Calculated properties

## ZrSiO4 (I4_1/amd), F replacing O paired with H at an interstitial site (F(O)–H(i)), charge -1, spin 1/2, about C1 symmetry, nucleus: H with 1 Si at 1.46 Å, part of the defect, 2.7 Å from the atom with the most spin
HSE06 results
weakest principal component of the ¹H hyperfine interaction: 4.39 MHz
¹H hyperfine parameter A_2 (principal values ordered by magnitude): -13.6 MHz
¹H A-tensor principal component of greatest magnitude: -15.1 MHz

## hexagonal BN, Mg replacing B paired with H at an interstitial site (Mg(B)–H(i)), at the measured lattice, charge -1, spin 1/2, about Cs symmetry, nucleus: H with 1 N at 1.02 Å and 1 Mg at 2.07 Å, part of the defect, 4.12 Å from the atom with the most spin
HSE06 results
remark: this charge is never the stable one
weakest principal component of the ¹H hyperfine interaction: 2.46 MHz
¹H hyperfine parameter A_2 (principal values ordered by magnitude): -3.02 MHz
¹H A-tensor principal component of greatest magnitude: -5.50 MHz

## cubic Y2O3, F replacing O paired with H at an interstitial site (F(O)–H(i)), charge -1, spin 1/2, about C1 symmetry, nucleus: H with 4 Y at 2.30 to 2.43 Å, 1 F at 2.48 Å and 4 O at 2.55 to 2.63 Å, part of the defect, 4.5 Å from the atom with the most spin
HSE06 results
weakest principal component of the ¹H hyperfine interaction: -0.14 MHz
¹H hyperfine parameter A_2 (principal values ordered by magnitude): -0.20 MHz
¹H A-tensor principal component of greatest magnitude: 0.95 MHz